scalar-relativistic CCSD(T) predicts that a free pair of neutral tin and tungsten atoms (lowest-energy state found, with respect to the isolated atoms) (remark: not checked against measurements; lacks spin-orbit coupling, which matters here) has an E_int at R = 1.8 Å of 8.194 eV, an E_int at R = 2 Å of 1.971 eV, an E_int at R = 2.2 Å of -0.973 eV and an E_int at R = 2.4 Å of -1.959 eV. scalar-relativistic MP2 predicts that a free pair of neutral palladium and lanthanum atoms (lowest-energy state found, with respect to the isolated atoms) (remark: not checked against measurements) has an E_int at R = 1.2 Å of 98.78 eV, an E_int at R = 1.3 Å of 60.42 eV, an E_int at R = 1.4 Å of 36.39 eV, an E_int at R = 1.5 Å of 21.14 eV, an E_int at R = 1.6 Å of 11.29 eV and an E_int at R = 1.8 Å of 1.007 eV. scalar-relativistic ωB97M-V gives a free pair of neutral aluminum and rhodium atoms (lowest-energy state found, with respect to the isolated atoms) (remark: not checked against measurements) an E_int at R = 0.5 Å of 1111.1 eV, an E_int at R = 0.6 Å of 631.2 eV, an E_int at R = 0.7 Å of 381.4 eV, an E_int at R = 0.8 Å of 238.9 eV, an E_int at R = 0.9 Å of 151.2 eV and an E_int at R = 1 Å of 94.59 eV. scalar-relativistic Hartree-Fock gives a free pair of neutral magnesium and molybdenum atoms (lowest-energy state found, with respect to the isolated atoms) (remark: not checked against measurements) an E_int at R = 0.2 Å of 9423.4 eV, an E_int at R = 0.25 Å of 5807.4 eV, an E_int at R = 0.3 Å of 3783.9 eV, an E_int at R = 0.35 Å of 2601.1 eV, an E_int at R = 0.4 Å of 1870.3 eV and an E_int at R = 0.45 Å of 1378.3 eV. scalar-relativistic LDA gives an isolated pair of neutral K and La atoms (lowest electronic state found, relative to the separate atoms) (remark: not checked against measurements) an E_int at R = 0.25 Å of 10863.1 eV, an E_int at R = 0.3 Å of 6997.7 eV, an E_int at R = 0.35 Å of 4716.2 eV, an E_int at R = 0.4 Å of 3315.5 eV, an E_int at R = 0.45 Å of 2416.0 eV and an E_int at R = 0.5 Å of 1795.7 eV. scalar-relativistic Hartree-Fock predicts that an isolated pair of neutral Ca and Xe atoms (lowest electronic state found, relative to the separate atoms) (remark: not checked against measurements) has an E_int at R = 0.25 Å of 11019.3 eV, an E_int at R = 0.3 Å of 7148.6 eV, an E_int at R = 0.35 Å of 4832.0 eV, an E_int at R = 0.4 Å of 3405.8 eV, an E_int at R = 0.45 Å of 2489.7 eV and an E_int at R = 0.5 Å of 1866.0 eV. scalar-relativistic CCSD(T) gives a free pair of neutral sodium and yttrium atoms (lowest-energy state found, with respect to the isolated atoms) (remark: not checked against measurements) an E_int at R = 2.2 Å of 1.672 eV, an E_int at R = 2.4 Å of 0.953 eV, an E_int at R = 2.6 Å of 0.543 eV, an E_int at R = 2.8 Å of 0.122 eV and an E_int at R = 3 Å of -0.092 eV. scalar-relativistic r²SCAN gives a free pair of neutral yttrium and tungsten atoms (lowest-energy state found, with respect to the isolated atoms) (remark: not checked against measurements) an E_int at R = 0.8 Å of 594.0 eV, an E_int at R = 0.9 Å of 361.8 eV and an E_int at R = 1 Å of 222.6 eV. scalar-relativistic LDA predicts that a free pair of neutral selenium and rubidium atoms (lowest-energy state found, with respect to the isolated atoms) (remark: not checked against measurements) has an E_int at R = 0.7 Å of 625.0 eV, an E_int at R = 0.8 Å of 379.3 eV, an E_int at R = 0.9 Å of 243.7 eV, an E_int at R = 1 Å of 161.6 eV, an E_int at R = 1.1 Å of 108.1 eV and an E_int at R = 1.2 Å of 72.18 eV. scalar-relativistic PBE0 predicts that a free pair of neutral argon and tungsten atoms (lowest-energy state found, with respect to the isolated atoms) (remark: not checked against measurements; lacks spin-orbit coupling, which matters here) has an E_int at R = 2.8 Å of 0.249 eV, an E_int at R = 3 Å of 0.139 eV and an E_int at R = 3.25 Å of 0.066 eV. scalar-relativistic PBE0 predicts that a free pair of neutral lithium and sodium atoms (lowest-energy state found, with respect to the isolated atoms) (remark: not checked against measurements) has an E_int at R = 0.25 Å of 533.4 eV, an E_int at R = 0.3 Å of 367.7 eV, an E_int at R = 0.35 Å of 269.6 eV, an E_int at R = 0.4 Å of 208.0 eV, an E_int at R = 0.45 Å of 164.3 eV and an E_int at R = 0.5 Å of 129.4 eV. scalar-relativistic Hartree-Fock predicts that a free pair of neutral indium and iridium atoms (lowest-energy state found, with respect to the isolated atoms) (remark: not checked against measurements; lacks spin-orbit coupling, which matters here) has an E_int at R = 1.1 Å of 193.0 eV, an E_int at R = 1.2 Å of 126.7 eV, an E_int at R = 1.3 Å of 83.55 eV, an E_int at R = 1.4 Å of 55.44 eV, an E_int at R = 1.5 Å of 36.82 eV and an E_int at R = 1.6 Å of 24.25 eV. scalar-relativistic CCSD(T) gives a free pair of neutral rhodium and tellurium atoms (lowest-energy state found, with respect to the isolated atoms) (remark: not checked against measurements) an E_int at R = 1.6 Å of 15.66 eV, an E_int at R = 1.8 Å of 3.876 eV, an E_int at R = 2 Å of -0.675 eV and an E_int at R = 2.2 Å of -2.491 eV. scalar-relativistic ωB97M-V predicts that a single gas-phase pair of neutral Sn atoms (lowest-energy state found, with respect to the isolated atoms) (remark: not checked against measurements) has an E_int at R = 0.35 Å of 9283.8 eV, an E_int at R = 0.4 Å of 6462.0 eV, an E_int at R = 0.45 Å of 4700.0 eV, an E_int at R = 0.5 Å of 3498.8 eV, an E_int at R = 0.6 Å of 1990.3 eV and an E_int at R = 0.7 Å of 1155.9 eV. scalar-relativistic Hartree-Fock predicts that a free pair of neutral beryllium and lead atoms (lowest-energy state found, with respect to the isolated atoms) (remark: not checked against measurements; lacks spin-orbit coupling, which matters here) has an E_int at R = 0.8 Å of 127.6 eV, an E_int at R = 0.9 Å of 81.67 eV, an E_int at R = 1 Å of 53.84 eV, an E_int at R = 1.1 Å of 36.35 eV, an E_int at R = 1.2 Å of 25.04 eV and an E_int at R = 1.3 Å of 17.50 eV. scalar-relativistic Hartree-Fock predicts that a free pair of neutral arsenic and tantalum atoms (lowest-energy state found, with respect to the isolated atoms) (remark: not checked against measurements) has an E_int at R = 0.35 Å of 8312.7 eV, an E_int at R = 0.4 Å of 5634.8 eV, an E_int at R = 0.45 Å of 3958.9 eV, an E_int at R = 0.5 Å of 2850.1 eV, an E_int at R = 0.6 Å of 1507.2 eV and an E_int at R = 0.7 Å of 828.0 eV. scalar-relativistic ωB97M-V predicts that a free pair of neutral germanium and mercury atoms (lowest-energy state found, with respect to the isolated atoms) (remark: not checked against measurements) has an E_int at R = 0.8 Å of 546.4 eV, an E_int at R = 0.9 Å of 340.2 eV, an E_int at R = 1 Å of 214.8 eV, an E_int at R = 1.1 Å of 135.0 eV, an E_int at R = 1.2 Å of 85.32 eV and an E_int at R = 1.3 Å of 54.34 eV. scalar-relativistic r²SCAN predicts that a free pair of neutral hydrogen and strontium atoms (lowest-energy state found, with respect to the isolated atoms) (remark: not checked against measurements) has an E_int at R = 0.6 Å of 65.42 eV, an E_int at R = 0.7 Å of 40.73 eV, an E_int at R = 0.8 Å of 26.36 eV, an E_int at R = 0.9 Å of 17.34 eV, an E_int at R = 1 Å of 11.46 eV and an E_int at R = 1.1 Å of 7.478 eV. scalar-relativistic r²SCAN predicts that a free pair of neutral lithium and chromium atoms (lowest-energy state found, with respect to the isolated atoms) (remark: not checked against measurements) has an E_int at R = 0.07 Å of 9108.7 eV, an E_int at R = 0.1 Å of 5382.8 eV, an E_int at R = 0.125 Å of 3792.6 eV, an E_int at R = 0.15 Å of 2810.2 eV, an E_int at R = 0.2 Å of 1679.9 eV and an E_int at R = 0.25 Å of 1064.8 eV. scalar-relativistic Hartree-Fock gives an isolated pair of neutral Nb and Ir atoms (lowest electronic state found, relative to the separate atoms) (remark: not checked against measurements) an E_int at R = 0.8 Å of 656.8 eV, an E_int at R = 0.9 Å of 390.1 eV and an E_int at R = 1 Å of 234.2 eV. scalar-relativistic ωB97M-V gives a free pair of neutral neon and rubidium atoms (lowest-energy state found, with respect to the isolated atoms) (remark: not checked against measurements) an E_int at R = 0.5 Å of 782.4 eV, an E_int at R = 0.6 Å of 460.5 eV, an E_int at R = 0.7 Å of 272.3 eV, an E_int at R = 0.8 Å of 163.7 eV, an E_int at R = 0.9 Å of 102.8 eV and an E_int at R = 1 Å of 67.69 eV. scalar-relativistic CCSD(T) gives a free pair of neutral molybdenum and thallium atoms (lowest-energy state found, with respect to the isolated atoms) (remark: not checked against measurements) an E_int at R = 1 Å of 284.4 eV. scalar-relativistic ωB97M-V gives a free pair of neutral neon and rhenium atoms (lowest-energy state found, with respect to the isolated atoms) (remark: not checked against measurements; lacks spin-orbit coupling, which matters here) an E_int at R = 2.6 Å of 0.304 eV, an E_int at R = 2.8 Å of 0.160 eV, an E_int at R = 3 Å of 0.079 eV and an E_int at R = 3.25 Å of 0.026 eV. scalar-relativistic PBE0 gives an isolated pair of neutral Mg and In atoms (lowest electronic state found, relative to the separate atoms) (remark: not checked against measurements) an E_int at R = 0.2 Å of 10550.8 eV, an E_int at R = 0.25 Å of 6487.0 eV, an E_int at R = 0.3 Å of 4288.1 eV, an E_int at R = 0.35 Å of 2992.4 eV, an E_int at R = 0.4 Å of 2132.3 eV and an E_int at R = 0.45 Å of 1534.1 eV.